We ran SevenNet-0 (machine-learned potential) on Cu5 Ru3 Ti8 (space group P4mm) and found that its lowest optical phonon at the zone centre (negative if imaginary) is -33.89 cm⁻¹.
We ran PET-OMAD-S+D3(BJ) (machine-learned potential) on Ge1 Hg1 Li2 S2 Te2 (space group C2) and found that its volume is 24 Å³/atom.
We ran PBEsol+DMFT on Nb2 Re1 S8 W1 (space group Pmm2) (with the lattice vectors of Nb$_{2}$WReSe$_{8}$) and found that its largest lasting moment of a d shell in the paramagnet is 0.275 μB, its largest instantaneous moment of a d shell is 1.695 μB and its mass enhancement of the quasiparticles is 1.168.
We ran MACE-MPA-0 (machine-learned potential) on AlGa (space group R-3m) (-1% biaxial strain in the (0001) plane) and found that its energy relative to the unstrained cell is 0.976 meV/atom and its mean in-plane stress, positive in tension is -0.947 GPa.
We ran r2SCAN on Ca2 Ir1 Ni3 P4 (space group P-4m2) (pressurized to 8 GPa) and found that its change in volume is -5.071 %.
When As2 Ca3 La3 P1 S3 (space group Cm) is calculated with PBEsol, the formation energy is -1.8 eV/atom.
We ran MACE-MPA-0 (machine-learned potential) on Ti3IrCo2 (space group P-3m1) and found that its bulk modulus is 180 GPa.
We ran r2SCAN on CoNi2Cu3Al6 (space group Pm) (+1.5% biaxial strain in the (001) plane) (remark: doubtful) and found that its volume is 12 Å³/atom.